Computed values

ScAsS [P4/nmm, #129], neutral S antisite on the As site (S_As), relative to the pure elements, supercell of 48 atoms / GGA-PBEsol (remark: doubtful) / formation energy -0.10 eV
HfCu₂Ni [Pmn2₁, #31] / HSE06 / density of states within about 0.4 eV of the Fermi level 0.360 states/eV per atom
LaIrCoO6 [P312], (11-20) surface, 7.6 Å film / r2SCAN+rVV10 (remark: doubtful: the run may have ended in a false, metastable or unconverged electronic or spin state) / net magnetic moment 0.33 μB/atom
Ga₂In₂P₃As [Cmm2, #35] / r²SCAN / bulk modulus 73 GPa
Fe₂PtNi [R3̄m, #166] / EAM (force field) / volume 12.0 Å³/atom
AgAuN2O6 [P2] / r²SCAN (remark: doubtful) / mean electron effective mass 1.02 m_e
Mn₂Ge [I4/mmm, #139] / MACE-MPA-0 (machine-learned potential) / formation energy -0.08 eV/atom
Bi3SbTe6 [P21/m] / MACE-MPA-0 (machine-learned potential) / formation energy -0.20 eV/atom
Ba₂TiSnO₆ [Fm3̄m, #225] / HSE06 / shear modulus (Hill average) 109.0 GPa / Young's modulus (Hill average) 270.2 GPa / energy of mixing from BaTiO3 and BaSnO3 in the P4mm structure -2.487 meV/atom / Poisson's ratio (Hill average) 0.239 / longitudinal speed of sound in a polycrystal 6.878 km/s / transverse speed of sound in a polycrystal 4.026 km/s
chalcopyrite CuAlS₂ / DD-RSH-CAM / calculated widest gap near the Fermi level 3.900 eV / calculated gap between filled and empty levels 3.900 eV; vs lab value: band gap 3.5 eV (chalcopyrite, 298 K)
Si₂GeSn [Imm2, #44], neutral Si vacancy (V_Si) (next to 1 Ge, 1 Si and 2 Sn), 32-atom supercell / HSE12s / density of states within about 0.4 eV of the Fermi level 0.124 states/eV per atom
LaScSn₆ [P4/mmm, #123], neutral La vacancy (V_La), 32-atom supercell / r2SCAN+D3(BJ)+SOC / density of states within about 0.4 eV of the Fermi level 0.488 states/eV per atom